DD-PBE0 gives interstitial H in loosely packed, low-density amorphous InGaZnO4 (5.53 g/cm³) (remark: a learned potential made the glass; not checked against measurements; some of its traps are shallow in r2SCAN, and may ionise in a larger cell) a SD over sites of E(OH beside 2 trapped e⁻) − E(hydride) at q = -1 of 0.34 eV.
r2SCAN+rVV10 gives the reaction MoF6 → MoF5* + F* at a full inhibitor layer of butylphosphonic acid (bound by BuPO3H2 + OH* → PC4H10O3* + H2O; 3.4 per nm²) on amorphous SiO2 surface with an OH density of 4.1 nm⁻² (surface cell area 1.45 nm²) (remark: not checked against measurements; one patch of a glass that a learned potential made; the slab has a lower form) a final-state energy with products adsorbed, relative to reactants at infinite separation of 0.01 eV.